Computed values

Task: estimate the r2SCAN+rVV10 on rev-vdW-DF2 geometries result for an ordered monolayer of the phosphonic acid C2H7O3P (R-PO(OH)2 → RPO3H* + ½ H2, R = ethyl) on clean copper (111) surface (remark: not checked against measurements; a small difference, which magnifies errors).
Answer: reaction energy per additional molecule as coverage goes from 3.64 to 4.55 nm⁻² (negative if favourable) -1.8 eV and reaction energy per additional molecule as coverage goes from 4.55 to 5.21 nm⁻² (negative if favourable) -1.2 eV

Task: estimate the r2SCAN+rVV10 on rev-vdW-DF2 geometries result for an ordered monolayer of the thiol C11H24S (R-SH → RS* + ½ H2, R = undecyl) on bare Ag(111) (remark: not checked against measurements; without the metal adatoms that real thiolates bind; a small difference, which magnifies errors).
Answer: reaction energy per additional molecule as coverage goes from 3.97 to 4.63 nm⁻² (negative if favourable) -1.7 eV and reaction energy per additional molecule as coverage goes from 4.63 to 5.56 nm⁻² (negative if favourable) -1.5 eV

Q: What does rev-vdW-DF2//r2SCAN+rVV10 give for an inhibitor layer of acetic acid (bound by AcOH + OH* → C2H3O2* + H2O) on model SiOCH: methylated a-SiO$_{2}$, 2.8 Si-CH$_{3}$ nm⁻², 1.4 OH nm⁻² (simulation cell cross-section 1.45 nm²) (remark: r2SCAN+rVV10 missed its lab check on layers' densities and losses; another form might fill its gaps; one patch of a glass that a learned potential made; the slab may have a lower form)?
A: The reaction energy per added molecule from 0 to 0.7 per nm² is 0.06 eV and the reaction energy per added molecule from 0.7 to 1.4 per nm² is 0.79 eV.

Q: What does HSE06-D3(BJ)//r2SCAN+rVV10 give for an inhibitor layer of methanesulfonic acid (bound by MeSO3H + OH* → CH3SO3* + H2O) on a-HfO$_{2}$ with a surface OH coverage of 6.7 per nm² (simulation cell cross-section 1.19 nm²) (remark: r2SCAN+rVV10 missed its lab check on layers' densities and losses; one patch of a glass that a learned potential made)?
A: The reaction energy per added molecule from 0 to 0.8 per nm² is -1.43 eV, the reaction energy per added molecule from 0.8 to 1.7 per nm² is -1.25 eV, the reaction energy per added molecule from 1.7 to 2.5 per nm² is -1.29 eV, the reaction energy per added molecule from 2.5 to 3.3 per nm² is -1.09 eV, the reaction energy per added molecule from 3.3 to 4.2 per nm² is -0.38 eV and the reaction energy per added molecule from 4.2 to 5 per nm² is -0.14 eV.

Task: estimate the BEEF-vdW on rev-vdW-DF2 geometries result for an ordered monolayer of the alkyne C20H38 (R-C≡CH → RCC* + ½ H2, R = octadecyl) on clean molybdenum (110) surface (remark: not checked against measurements; a small difference, which magnifies errors).
Answer: reaction energy per additional molecule as coverage goes from 3.58 to 4.09 nm⁻² (negative if favourable) -4.2 eV and reaction energy per additional molecule as coverage goes from 4.09 to 4.77 nm⁻² (negative if favourable) -3.5 eV

Task: estimate the ωB97M-V//r2SCAN+rVV10 result for an inhibitor layer of butanal (bound by butanal → C4H8O*) on a-MoO$_{3}$ with 4.1 OH/nm² (Mo native oxide model) (simulation cell cross-section 1.46 nm²) (remark: r2SCAN+rVV10 missed its lab check on layers' densities and losses; one patch of a glass that a learned potential made; some protons have moved; this layer may not form).
Answer: reaction energy per added molecule from 4.1 to 4.8 per nm² -0.31 eV and reaction energy per added molecule from 4.8 to 5.5 per nm² 0.57 eV

Q: What does ωB97M-V//r2SCAN+rVV10 give for an inhibitor layer of pyridine (bound by pyridine + H* → C5H6N*) on a-TiO$_{2}$ with a surface OH coverage of 4.1 per nm² (simulation cell cross-section 1.46 nm²) (remark: r2SCAN+rVV10 missed its lab check on layers' densities and losses; one patch of a glass that a learned potential made)?
A: The reaction energy per added molecule from 0 to 0.7 per nm² is -1.45 eV.

Task: estimate the RPBE//r2SCAN+rVV10 result for an inhibitor layer of 1-hexyne (bound by BuCCH → C6H9* + ½ H2) on bare W(110) (1.48 nm² cell) (remark: r2SCAN+rVV10 missed its lab check on layers' densities and losses).
Answer: reaction energy per added molecule from 0 to 0.7 per nm² -2.53 eV, reaction energy per added molecule from 0.7 to 1.3 per nm² -2.59 eV, reaction energy per added molecule from 1.3 to 2 per nm² -2.69 eV, reaction energy per added molecule from 2 to 2.7 per nm² -3.07 eV, reaction energy per added molecule from 2.7 to 3.4 per nm² -2.05 eV and reaction energy per added molecule from 3.4 to 4 per nm² -1.58 eV